Calculated properties

When HF-adsorbed rutile TiO$_{2}$(110) (surface density 1.7 HF nm⁻², no preadsorbed species) (1.15 nm² cell) is calculated with r2SCAN+rVV10 (remark: a rebuilt layer, which a real surface needn't reach; from a provisional projection; sensitive to the slab's thickness), the mean ICOHP for F-Ti pairs where the added F binds to 2 Ti is -3.18 eV and the ICOBI-derived mean bond order of F–Ti bonds formed by added F having 2 Ti in the first coordination shell is 0.37.
When initially bare TiN(100), after adsorbing 11.2 F per nm² (0.71 nm² cell) is calculated with r2SCAN+rVV10 (remark: from a provisional projection; the slab may be too thin), the mean ICOHP for F-Ti pairs where the added F binds to 1 Ti is -6.90 eV and the ICOBI-derived mean bond order of F–Ti bonds formed by added F having 1 Ti in the first coordination shell is 1.03.